Crystal, Case, Functional, Remark, Result
"C dangling-bond centre (C adatom over second-layer C, three Si neighbours) near the SiO2 interface of polar-face 4H-SiC", "0.5 Å into the amorphous SiO2 from interface 1, the Si face, (0001), of 4H-SiC against SiO2, total charge +1, reaction: among the atoms of C-H + H in a bond of the channel, a step that breaks C-H, Si-C and Si-H and forms C-Si and C-H", r2SCAN, one path at one site in one model; a more direct path may be much lower; the same calculation in HSE06 missed its lab check, ETS (ref. neutral dangling bond + H2(g) + h⁺ at the 4H-SiC VBM) -0.59 eV
"Sn(NMe2)4 adsorbed on Si(100)-(2×1), with one NH2 and one H on each dimer, and every NH2 on the same side of the row", molecularly adsorbed at 0.85 per nm², HSE06-D3//r2SCAN+rVV10, not checked against measurements, "electronic adsorption energy ΔE_ads, exothermic negative -0.85 eV"
reactant complex of the gas-phase reaction Ru(acac)2(CO)2 + C6H5OH → Ru(OC6H5)(acac)(CO)2 + Hacac, "singlet; second reactant: a molecular model of a phenolic hydroxyl; surface modeled: an oxidised carbon mask, or a resist; Hacac: acetylacetone (enol), acac: acetylacetonate", ωB97M-V//ωB97X-D3(BJ), not checked against measurements, enthalpy relative to the separated reactants at 298 K -49.3 kJ mol⁻¹
"barium and molybdenum co-doped o-HfO2 (Pbcn), dopant contents 3.12% Ba and 3.12% Mo of cation sites", "fully relaxed, single Hf30BaMoO64 SQS", PBEsol, not checked against measurements, short lattice constant of the pseudocubic cell 4.925 angstrom; intermediate pseudocubic lattice constant 5.207 angstrom; longest pseudocubic axis 5.715 angstrom